Computed values

MgBe2Se3 (space group Cc) by r²SCAN => density ρ 3.88 g cm⁻³, ΔE vs. competing phases 49 meV/atom, cohesion energy 3.89 eV/atom
ordered Mg₀.₂₅Hg₀.₇₅Se (space group No. 215) by r²SCAN+rVV10 => density ρ 6.93 g cm⁻³, ΔE vs. competing phases 37 meV/atom, cohesion energy 2.38 eV/atom
PbTb₂Te (space group No. 166) by HSE06 => density ρ 8.85 g cm⁻³, ΔE vs. competing phases 20 meV/atom
Ga₃Fe₅Ge₂ (space group No. 123) by r²SCAN => density ρ 7.83 g cm⁻³, ΔE vs. competing phases 176 meV/atom, cohesion energy 3.88 eV/atom, density of states at the Fermi level 0.40 per eV per atom
Bi₄Y₅Se (space group No. 87) by r²SCAN+rVV10 => density ρ 7.61 g cm⁻³, ΔE vs. competing phases 9 meV/atom, cohesion energy 4.77 eV/atom, density of states at the Fermi level 0.23 per eV per atom
ordered Mg₀.₅Zn₀.₅S (space group No. 122) by r²SCAN+rVV10 => density ρ 3.06 g cm⁻³, ΔE vs. competing phases 42 meV/atom, cohesion energy 3.71 eV/atom
NiYC₂ (space group No. 38) by r²SCAN => density ρ 5.88 g cm⁻³, ΔE vs. competing phases -67 meV/atom, cohesion energy 6.44 eV/atom, density of states at the Fermi level 0.27 per eV per atom
In₃ScS₆ (space group No. 141) by r²SCAN => density ρ 4.07 g cm⁻³, ΔE vs. competing phases 24 meV/atom, cohesion energy 3.98 eV/atom
MgIr3 (space group Imm2) by r²SCAN => density ρ 17.34 g cm⁻³, ΔE vs. competing phases -24 meV/atom, cohesion energy 6.05 eV/atom, density of states at the Fermi level 0.43 per eV per atom
chalcopyrite CuBSe₂ by r²SCAN => density ρ 5.71 g cm⁻³, ΔE vs. competing phases 42 meV/atom, cohesion energy 3.97 eV/atom
GaSI (space group No. 88) by r²SCAN+rVV10 => density ρ 4.13 g cm⁻³, ΔE vs. competing phases -26 meV/atom, cohesion energy 3.24 eV/atom [expt.: GaSI (phase not stated): density = 3.74 g/cm³]
TaAuBa₂O₆ (space group No. 11) by r²SCAN => density ρ 8.27 g cm⁻³, ΔE vs. competing phases 77 meV/atom, cohesion energy 5.70 eV/atom
Ca₃P₂O₈ (space group No. 148) by r²SCAN => density ρ 3.48 g cm⁻³, cohesion energy 5.87 eV/atom [expt.: Ca3P2O8 (phase not stated): cohesive energy = 7278 kJ/mol (298 K, enthalpy of atomisation at 298.15 K); Ca3P2O8 (β, R3c): density = 3.14 g/cm³]
Tm-123 (Cu₃TmBa₂O₇) by r²SCAN => density ρ 7.29 g cm⁻³, ΔE vs. competing phases 14 meV/atom, density of states at the Fermi level 0.19 per eV per atom
ScPtCu2 (space group Pmmn) by r²SCAN => density ρ 10.46 g cm⁻³, ΔE vs. competing phases 47 meV/atom, cohesion energy 4.99 eV/atom, density of states at the Fermi level 0.40 per eV per atom
Sr₅As₃Cl (space group No. 193) by r²SCAN+rVV10 => density ρ 4.50 g cm⁻³, ΔE vs. competing phases -4 meV/atom, cohesion energy 3.91 eV/atom
Tl₅Dy₄ (space group No. 193) by r²SCAN+rVV10 => density ρ 11.60 g cm⁻³, density of states at the Fermi level 0.54 per eV per atom
Al₂Zn₉La (space group No. 141) by LDA => density ρ 7.04 g cm⁻³, ΔE vs. competing phases 24 meV/atom, density of states at the Fermi level 0.22 per eV per atom
ullmannite-type IrSbSe by r²SCAN => density ρ 10.80 g cm⁻³, ΔE vs. competing phases -120 meV/atom, cohesion energy 4.61 eV/atom [expt.: density = 11.04 g/cm³ (pyrite type, 298 K, ordered, X-ray density)]
Ti3O3N2 (space group Cmcm) by r²SCAN+rVV10 => density ρ 4.02 g cm⁻³, ΔE vs. competing phases 26 meV/atom, cohesion energy 6.76 eV/atom
GaFeMgO₄ (space group No. 74) by r²SCAN+U => density ρ 4.78 g cm⁻³, ΔE vs. competing phases 38 meV/atom
Li3Ba4H10 (space group I4/mmm) by r²SCAN+rVV10 => density ρ 4.02 g cm⁻³, ΔE vs. competing phases 34 meV/atom, cohesion energy 2.78 eV/atom, density of states at the Fermi level 0.18 per eV per atom
LaHg2 (space group P6/mmm) by vdW-DF-cx => density ρ 11.86 g cm⁻³, ΔE vs. competing phases -31 meV/atom, density of states at the Fermi level 0.71 per eV per atom
In₃GeO₆ (space group No. 148) by r²SCAN => density ρ 6.77 g cm⁻³, ΔE vs. competing phases 132 meV/atom, cohesion energy 4.48 eV/atom, density of states at the Fermi level 0.09 per eV per atom
ordered Ta₀.₅Nb₀.₅C (space group No. 166) by r²SCAN => density ρ 11.06 g cm⁻³, ΔE vs. competing phases 18 meV/atom, cohesion energy 8.05 eV/atom, density of states at the Fermi level 0.33 per eV per atom
Sc₅CN₄ (space group No. 87) by r²SCAN => density ρ 4.17 g cm⁻³, ΔE vs. competing phases 100 meV/atom, cohesion energy 6.45 eV/atom, density of states at the Fermi level 0.28 per eV per atom
VTi₃C₄ (space group No. 65) by r²SCAN => density ρ 5.14 g cm⁻³, ΔE vs. competing phases 14 meV/atom, cohesion energy 7.02 eV/atom, density of states at the Fermi level 0.29 per eV per atom
SnCa₇N₆ (space group No. 72) by r²SCAN => density ρ 3.40 g cm⁻³, ΔE vs. competing phases 33 meV/atom, cohesion energy 4.21 eV/atom
Al3Si (space group Pm-3m) by r²SCAN => density ρ 2.95 g cm⁻³, ΔE vs. competing phases 155 meV/atom, cohesion energy 3.71 eV/atom, density of states at the Fermi level 0.36 per eV per atom
FeSi₂ (space group No. 64) by r²SCAN => density ρ 5.08 g cm⁻³, ΔE vs. competing phases -100 meV/atom, cohesion energy 4.95 eV/atom [expt.: density = 4.74 g/cm³]
RbNbO₈P₂ (space group No. 14) by r²SCAN => density ρ 3.27 g cm⁻³, ΔE vs. competing phases 14 meV/atom, cohesion energy 5.65 eV/atom
CoFe₄V (space group No. 123) by r²SCAN => density ρ 7.78 g cm⁻³, ΔE vs. competing phases 20 meV/atom, cohesion energy 4.81 eV/atom, density of states at the Fermi level 0.50 per eV per atom